Computed values

crystal & symmetry & case & functional & remark & result \\
\hline
Co in place of Si at the coincidence-lattice heterointerface of C54 TiSi₂(001) and a graphene bilayer & - & one solute atom per 0.59 nm² of interface, 1:4 surface-cell coincidence, in-plane rotation of 0.1°, in-plane strains of -2.8% and -3.4% in the graphene, a the shortest and c the longest lattice vector & rev-vdW-DF2 & not checked against measurements; an idealized interface, with no sites tried inside the graphene & segregation energy from a substitutional site in bulk TiSi2 (negative if bound) (most stable site) -2.14 eV \\
tetragonal MoSi₂(110) ∥ Ti(0001) coincidence interface with B on an Si site & - & 0.71 nm² of interface per solute atom, supercell with 4:9 surface cells, rotation angle 0.1°, in-plane strains in Ti of 2.8% and 2.5% & r2SCAN & not checked against measurements; an idealized interface, with no sites tried inside the Ti; a lower structure may exist; a lower, rearranged form isn't counted; the conductor would break within itself first & free-surface segregation energy from a substitutional site in bulk MoSi2 (negative if bound) (solute on the MoSi2 fracture surface) -0.34 eV \\
Pb-doped SiGe (F-43m, 3.7×10²⁰ cm⁻³, 1.56% of Ge sites substituted) & - & long-range-ordered alloy, regularly spaced neutral dopants, constrained to the pristine r2SCAN cell, no SO coupling & LAK on r²SCAN geometries & the same calculation in HSE06 missed its lab check & calculated change in the band gap on doping (between the host-like band edges) -0.031 eV \\
a-HfO₂-coated a-InGaZn₄O₇ & - & O atom (bonded to 1 O at 1.44 Å and 2 Hf at 2.23 to 2.25 Å; 2.8 Å from the defect's centre; 1.2 Å into the amorphous HfO2 from the interface) at In on Hf's site (charge +1; 0.6 Å into the amorphous HfO2 from the interface) in a stack & HSE06 ΔSCF & atoms' shifts narrowly missed their lab check; one small model of the interface; includes a wider rearrangement of the stack & core-level O 1s binding-energy shift (relative to the mean line inside the amorphous HfO2 without the defect) 2.25 eV \\
fluorinated anatase TiO2(001), with 4.7 terminal F per nm², after adsorbing 3.1 HF per nm² & - & reaction HF(g) → HF(surface, split or whole), 1.28 nm² cell & rev-vdW-DF2//r²SCAN+rVV10 & not checked against measurements; a rebuilt layer, which a real surface needn't reach & mean reaction energy (from zero up to this coverage) -1.11 eV; mean reaction energy (from 1.6 per nm² up to this coverage) -1.10 eV \\
a-In-Ga-O (cation ratio In:Ga = 1:2) & - & In atom (bonded to 6 O at 2.07 to 2.54 Å), non-defective cell, melt-quench realization 6 & r²SCAN with semicore states & such values missed their lab check, which had only other elements; a learned potential made the glass & quadrupole coupling C_Q of ¹¹⁵In 310 MHz \\
chlorine substituting for oxygen in amorphous indium gallium zinc oxide (In:Ga:Zn = 3:1:1) & - & average over sites & HSE06 + transition-state theory with r²SCAN prefactors & a learned potential made the glass; not checked against measurements; a lower hop is often missed; one hop doesn't show how mobile it is & log10 of the lowest-barrier hop's rate per second (charge +1, Cl moves to another place, at 100 °C) -11.1; log10 of the lowest-barrier hop's rate per second (charge +1, Cl moves to another place, at 250 °C) -4.2; log10 of the lowest-barrier hop's rate per second (charge +1, Cl moves to another place, at 400 °C) -0.4 \\
hexagonal La₂O₃ & - & point defect Fe_La, charge +1, spin 3, about Cs symmetry, nucleus: La with 7 O at 2.32 to 2.73 Å, 3.38 Å from the atom with the most spin, mean of 2 alike & r²SCAN on HSE06 geometries & - & net spin on the atom (in its Voronoi cell) 0.002 electrons \\
γ-InSe (R3m) doped with Sn on 2% of the In sites (3.4×10²⁰ cm⁻³) & - & bulk layered crystal, periodic array of neutral dopants, site beside 3 Se and 1 In (in its layer's upper half, along z), at the undoped r2SCAN+rVV10 lattice, site symmetry m & r²SCAN+rVV10 & not checked against measurements; another form is close in energy, and other methods may prefer it & mean linear lattice strain if the cell were freed 0.060 %; lattice strain along c if the cell were freed 0.120 %; lattice strain perpendicular to c if the cell were freed 0.030 %; linear lattice strain per dopant density 1.77 Å³; calculated change in the band gap from the dopants' lattice strain alone 0.002 eV \\
Nb diffusion in bulk Cu & - & - & r2SCAN & this method missed its lab check & activation energy including any defect formation 1.78 eV \\
barium-doped HfO₂, antipolar orthorhombic phase (Pbca), 6.25% of cation sites doped, 3.12% of oxygen sites vacant as compensation & - & epitaxially strained to the (001) plane of the polar phase at +2% biaxial strain, in its own lowest-energy orientation, single Hf₃₀Ba₂O₆₂ SQS & HSE06 on r²SCAN+rVV10 geometries & not checked against measurements & calculated band gap (counting any defect levels) 5.75 eV \\
a-In-Zn-O (cation ratio In:Zn = 1:5) & - & O atom (neighbours Zn at 1.94 Å (which has 5 O), Zn at 1.98 Å (5 O), Zn at 2.01 Å (4 O), In at 2.26 Å (6 O)), defect-free, melt-quenched sample 2, broadened by 1 eV, energy scale aligned to the experimental peak of ZnO & r²SCAN with half a core hole & not checked against measurements; a learned potential made the glass & peak cross-section of the O K-edge absorption (1st of 2 peaks) 0.85 Mb; peak cross-section of the O K-edge absorption (2nd of 2 peaks) 1.08 Mb \\
α-Ga2O3 (R-3c) with Nb on 6.25% of the Ga sites (2.6×10²¹ cm⁻³) & - & periodic array of neutral dopants, at the undoped r2SCAN lattice, no spin-orbit coupling & HSE06 on r²SCAN geometries & not checked against measurements & calculated mean energy of the majority-spin Nb d level in the gap (above the valence band edge) 4.22 eV; calculated bottom of the majority-spin Nb d level in the gap (above the valence band edge) 4.18 eV; calculated top of the majority-spin Nb d level in the gap (above the valence band edge) 4.26 eV; filling of the majority-spin Nb d level in the gap 100 %; share on Nb of the majority-spin Nb d level in the gap 80 % \\
reaction Ir(EtCp)(chd)* + O* → Ir(cyclo[C(CH2CH2)CHCHCHCH])(chd)* + OH* on Ir(100) & - & chd: 1,3-cyclohexadiene & harmonic transition-state theory on optB88-vdW//rev-vdW-DF2 & the same calculation in rev-vdW-DF2 missed its lab check on barriers; an adsorbate's ring lies on the surface, and has nearly left its metal & log10 of the backward rate constant in s⁻¹ (300 °C, per site at unit coverages) -30.0 \\
H_i near the a-La₂O₃/a-SiO₂ interface & - & 4.0 Å from interface 1 in a-La₂O₃, bonded to 1 O for q = +2 and to 2 La for q = -1, E_F at the VBM of a-La₂O₃, relative to H₂ molecules & r2SCAN & one site in one model; its depth differs with its charge; not checked against measurements & formation energy (charge -1) 2.32 eV \\
interstitial O near the interface of SiO₂ on Si₀.₅Ge₀.₅(001) strained to Si & - & 2.4 Å into the amorphous SiO2 from interface 1, bonded to 2 Si at charge 0, bonded to 2 Si at charge -2, Fermi level at the VBM of Si0.5Ge0.5, against O2 molecules & r2SCAN & one site in one model; the defect moves or rebonds away from this site; not checked against measurements & formation energy (charge 0) 1.22 eV \\
diamond-cubic Ge & Fd-3m & Y on Ge's site, at the measured lattice, charge 0, spin 1/2, about C3v symmetry, nucleus: Ge with 4 Ge at 2.45 to 2.48 Å, 4.35 Å from the atom with the most spin, mean of 3 alike & r²SCAN on HSE06 geometries & this charge is never the stable one; probably depends on the cell's size; sensitive to the k-mesh; the isotropic part lacks core polarization & isotropic ⁷³Ge hyperfine coupling a -6.59 MHz; axial ⁷³Ge hyperfine coupling b (A∥ = a + 2b) -1.57 MHz \\
InP & - & point defect Hᵢ, charge 0, spin 1/2, about C3v symmetry, nucleus: H with 1 P at 1.46 Å, part of the defect, 4.48 Å from the atom with the most spin & HSE06 & this charge is never the stable one & isotropic ¹H hyperfine coupling a 232 MHz; axial ¹H hyperfine coupling b (A∥ = a + 2b) 0.56 MHz; net spin on the atom (in its Voronoi cell) 0.115 electrons; net s spin on the atom (in its PAW sphere) 0.059 electrons; net p spin on the atom (in its PAW sphere) -0.001 electrons \\
Ir substituting for one Al atom at a depth of 5.5 Å in Al-terminated γ-TiAl(110) & - & indices given with respect to the four-atom unit cell & rev-vdW-DF2 & this method missed its lab check on pure metals & substitution energy (Ir taken from solid Ir, Al returned to solid Al) -1.00 eV \\
Ni(tmeda)Cl₂* + AlCl₃* → Ni(tmeda)Cl* + AlCl₄* on the Al-terminated NiAl(100) surface & - & tmeda: tetramethylethylenediamine & r²SCAN+rVV10//rev-vdW-DF2 & this method puts whole depositions too far uphill & reaction energy (each species adsorbed separately) 0.15 eV \\
uncoated W₂N(001) in the tetragonal β-Mo₂N structure type & - & ordered monolayer of the amine C12H27N (R-NH2 → RNH2*, R = dodecyl), Γ = 3.64 molecules nm⁻², 2/cell & r²SCAN+rVV10 on rev-vdW-DF2 geometries & this kind of calculation missed its lab check; such changes were mostly too negative & change in work function on coating -2.21 eV \\
monoclinic HfO2 & P21/c & Nb on Hf's site next to Si on Hf's site, net spin 1 μB at charge 0 and 2 μB at charge -1, in a metastable form at charge -1 & HSE06 & - & mass-weighted displacement ΔQ between the charge states (0/-1) 1.51 amu^½ Å; largest displacement of an atom between the charge states (0/-1) 0.14 Å \\
baddeleyite (ZrO₂) & - & diffusion of interstitial Hf, path: the lowest for long-range travel along one line, charge +2 & r2SCAN & a rival form or path lies close; it may have changed its form; not checked against measurements & migration barrier at a hydrostatic volume change of -1.5% 2.597 eV; migration barrier at -1% strain under uniaxial stress along [100] 2.434 eV \\
clean (101̄0) surface of GaN & - & C atom (in C6H16NSi; bonded to 3 H and C; C-C 1.54 Å; one of 3 alike) of reacted SiH3(NiPr2) (split into C6H16NSi (on Ga and N) and H (on Ga)), areal coverage of 1.01 per square nanometer & r²SCAN ΔSCF on r²SCAN+rVV10 geometries & its lab check passed, but had no case like this; other products may be lower & core-level C 1s binding energy (from the vacuum level of the adsorbate-free surface, calibrated to one measured line) 290.49 eV \\
a-In-Zn-O (cation ratio In:Zn = 2:1) & - & In atom (bonded to 6 O at 2.13 to 2.27 Å), non-defective cell, melt-quench realization 7 & LAK on r²SCAN geometries & such values missed their lab check, which had only other elements; a learned potential made the glass & quadrupole coupling C_Q of ¹¹⁵In 154 MHz \\
the reaction SiH2(CH3)2* → SiH(CH3)2* + H* on Ni(111) & - & - & rev-vdW-DF2 & not checked against measurements & reaction energy (each species adsorbed separately) -1.78 eV \\
second transition state in the aqueous cleavage of the Ge-O bond of Ge(OH)3-OH by HF & - & 3 further explicit waters, etchant at 1 mol/L, associative path; at this point: H transfer & ωB97M-V/SMD//B3LYP-D4 & - & Ge-O Wiberg bond order (bond to the leaving group) 0.50 \\
amorphous In-Ga-Zn oxide (In:Ga:Zn = 4:1:1) & - & O atom (neighbours In at 2.13 Å (which has 6 O), In at 2.27 Å (6 O), In at 2.28 Å (6 O), In at 2.35 Å (6 O)), defect-free, quenched sample 5, 1 eV broadening, energy scale calibrated to ZnO's measured peak & LAK with a full core hole on r²SCAN geometries & not checked against measurements; a learned potential made the glass & peak cross-section of the O K-edge absorption (1st of 2 peaks) 1.17 Mb; peak cross-section of the O K-edge absorption (2nd of 2 peaks) 0.62 Mb \\
few-layer WS₂ (5 layers, stacking order AbA-BcB-AbA-CaC-AcA) & - & sites labeled bottom to top, uppercase for anions and lowercase for cations & rev-vdW-DF2 & not checked against measurements; this method probably binds layers somewhat too strongly & interlayer binding energy (per interface) 22.63 meV/Å² \\
H₃O⁺-assisted Si–O bond scission of Si(OH)F₂-OH by aqueous HF & - & associative mechanism, 3 additional explicit waters, preformed etchant complex at 1 mol/L & ωB97M-V/SMD//B3LYP-D4 & this method missed its lab check & electronic energy of the first transition state relative to the separated reactants (Si-F forms and H transfer) -21.8 kJ/mol; electronic energy of the first intermediate relative to the separated reactants (adduct) -67.0 kJ/mol \\
reaction Ru(cymene)(tmm)* → Ru(CH2C(CH)CH2)(cymene)* + H* on Ru(0001) precovered with 5.0 O per nm² & - & 1.59 nm² cell, cymene: p-cymene, tmm: trimethylenemethane & optB88-vdW//rev-vdW-DF2 & the same calculation in rev-vdW-DF2 missed its lab check on clean surfaces' barriers; the barrier may be too low, as DFT didn't follow the whole path; the clean surface's value is doubtful & energy of the transition state less that on the clean surface, both relative to the gas 0.22 eV \\
the reaction Co(CO)3* → Co(CO)2* + CO* on Si-terminated CoSi2(111) precovered with 2.7 Co per nm² & - & 1.12 nm² cell & optB88-vdW//rev-vdW-DF2 & the same calculation in rev-vdW-DF2 missed its lab check on clean surfaces' barriers; the program warned about an electronic state & reverse activation barrier from the separately adsorbed products 0.32 eV \\